{"compound": "clean InP(110)", "system": "neutral Sb atom on P's site, 1.47 nm² cell", "method": "RPBE//r²SCAN+rVV10", "remark": "r2SCAN+rVV10 missed its lab check", "ΔE_seg from layer 6 to the surface layer, negative when the atom prefers the surface layer [eV]": -0.73, "6th-to-2nd-layer segregation energy, negative when segregation is favoured [eV]": -0.10, "ΔE_seg(L6→L3), negative for favourable segregation [eV]": -0.13, "layer-6-to-layer-4 segregation energy, negative values favour segregation [eV]": -0.01}